compound & case & method & remark & result \\
\hline
amorphous HfO2 with 6.7 OH per 100 Å² of surface & Hf(NO3)4 adsorbed on a full inhibitor layer of bis(dimethylamino)dimethylsilane (bound by SiMe2(NMe2)2 + H* → SiC4H12N* + C2H7N; 1.7 per nm²), 1.19 nm² cell & r2SCAN+rVV10 & one patch of a glass that a learned potential made & shortest distance from the molecule's O to an inhibitor's H 2.36 Å; height of the precursor Hf atom above the topmost heavy atom of the undisturbed layer 0.5 Å; sum of the Bader net atomic charges over the adsorbed molecule -0.05 e \\
clean TiN (100) facet & MoCl5 adsorbed on a full inhibitor layer of p-toluidine (bound by toluidine → C7H8N* + ½ H2; 5.6 per nm²), 1.78 nm² cell & optB88-vdW//r2SCAN+rVV10 & not checked against measurements; the adsorbed precursor is ionized, so this holds only at about one per cell & ΔE_ads for the molecularly adsorbed state (negative = stable) -1.27 eV \\
bare (0001) face of ruthenium & reaction TiBr4 → TiBr4* (between the inhibitors) at a full inhibitor layer of (dimethylamino)trimethylsilane (bound by SiMe3(NMe2) → SiC5H14N* + ½ H2; 1.9 per nm²), 1.57 nm² cell & r2SCAN+rVV10 & not checked against measurements; other bonds change too; the inhibitors move aside, over an unknown barrier & reaction energy before product desorption, relative to the separated reactants -2.70 eV \\
methylated amorphous SiO2 (a model of SiOCH), with 2.8 Si-CH3 and 1.4 OH per nm², carrying the product of O-H* + Mo(PhEt)2 → O-Mo(PhEt)(PhEt·H)* & reaction Mo(PhEt)(PhEt·H)* + H2 → MoH(PhEt)* + PhEt·H2, 1.45 nm² cell & optB88-vdW//r2SCAN+rVV10 & not checked against measurements; a lower path may exist; one patch of a glass that a learned potential made; the precursor's own reaction is doubtful; the slab may have a lower form & activation barrier from the adsorbed state 0.98 eV; apparent activation energy relative to the separated reactants 0.88 eV \\
bare (111) face of copper & reaction HfCp(OMe)3 → Hf(C5H5)(OMe)2* + OMe* (HfCp(OMe)3 = (cyclopentadienyl)trimethoxohafnium) at a full inhibitor layer of acetic acid (bound by AcOH → C2H3O2* + ½ H2; 6.7 per nm²), less one molecule per cell,, 1.48 nm² cell, gas at 10 Pa & transition-state theory on r2SCAN+rVV10 & not checked against measurements; the inhibitors move aside, over an unknown barrier; the product can fall back, so it assumes a further step that takes 1 s; with estimated vibrations & log10 of the net rate per site in s⁻¹ at 150 °C, ignoring competing reactions -6.2; log10 of the net rate per site in s⁻¹ at 250 °C, ignoring competing reactions -8.2; log10 of the net rate per site in s⁻¹ at 350 °C, ignoring competing reactions -9.5 \\
amorphous Si3N4 with 4.3 NH2 and 4.3 NH per nm² & MoCl5 adsorbed on a full inhibitor layer of phenol (bound by phenol → C6H5O* + H*; 1.7 per nm²), less one molecule per cell,, 1.16 nm² cell & rev-vdW-DF2//r2SCAN+rVV10 & not checked against measurements; its electronic state is in doubt; one patch of a glass that a learned potential made; the slab has a lower form & ΔE_ads for the molecularly adsorbed state (negative = stable) -1.41 eV \\
amorphous MoO3 with 4.1 OH per nm² (a model of molybdenum's native oxide), carrying the product of Ru(cymene)(chd) → Ru(cymene)* + chd & reaction Ru(cymene)* + H2 → RuH(cymene)* + H* (with that H on an atom that held the fragment), 1.46 nm² cell, gas at 10 Pa & transition-state theory on HSE06-D3(BJ)//r2SCAN+rVV10 & not checked against measurements; a lower path may exist; from a constrained structure, not a true saddle; one patch of a glass that a learned potential made; the precursor's own reaction is doubtful; with estimated vibrations & log10 of the back-reaction rate constant in s⁻¹ at 250 °C 10.2 \\
amorphous Al2O3 with 7.2 OH per nm² & reaction O-[C10H23Si]* + MoO2Cl2 → O-MoOCl2(O[C10H23Si])* at a full inhibitor layer of (dimethylamino)dimethyl(octyl)silane (bound by SiMe2(nOct)(NMe2) + H* → SiC10H23* + C2H7N; 2.7 per nm²), 1.11 nm² cell, gas at 10 Pa & transition-state theory on HSE06-D3(BJ)//r2SCAN+rVV10 & not checked against measurements; an unconfirmed saddle; one patch of a glass that a learned potential made; the slab has a lower form; with estimated vibrations & lg(k/s⁻¹) for the reaction starting from the adsorbed state, 400 °C 0.9 \\
bare (110) face of tungsten & inhibitor layer of butanethiol (bound by BuSH → C4H9S* + ½ H2), 1.48 nm² cell & optB88-vdW//r2SCAN+rVV10 & r2SCAN+rVV10 missed its lab check on layers' densities and losses & mean reaction energy of the molecules added between 0 and 0.7 per nm² -2.55 eV \\
bare Mo(110) & reaction Mo(CO)6 → Mo(CO)5* + CO* at a full inhibitor layer of (dimethylamino)dimethyl(octyl)silane (bound by SiMe2(nOct)(NMe2) → SiC12H28N* + ½ H2; 2.6 per nm²), 1.54 nm² cell, gas at 10 Pa & transition-state theory on r2SCAN+rVV10 & not checked against measurements; from a constrained structure, not a true saddle; other bonds change too; the inhibitors move aside, over an unknown barrier; the top may be a constrained point on the way into the layer; with estimated vibrations & log10 of the prefactor of the reaction from the adsorbed state in s⁻¹ at 250 °C 9.4; lg(k/s⁻¹) for the reaction starting from the adsorbed state, 250 °C -19.2 \\